Calculated properties

According to r2SCAN, barium zincate (space group #62) has a mean Ba Bader volume of 23.6 Å^3, a mean Zn Bader volume of 11.9 Å^3 and a mean O Bader volume of 14.9 Å^3.

At the r2SCAN level, Ag6F5S (space group #12) shows a CIE L* of 46, a CIELAB red-green coordinate a* of 0.00, a b* of 4 and a chroma C* of 4.

According to r2SCAN, calciotantite (CaO11Ta4) has a Ta 5d orbital occupancy per atom of 2.3, an occupied Ta 5d band centre relative to the VBM of -3.68 eV, an O 2p orbital occupancy per atom of 4.9 and an occupied O 2p band centre relative to the VBM of -2.27 eV.

According to r2SCAN, GaIr6Zn5 (space group #71) has a C_abs/V of a small sphere in water (400–700 nm) of 21 μm²/μm³ and a C_abs/V of a small sphere in water (700–1350 nm) of 5.8 μm²/μm³.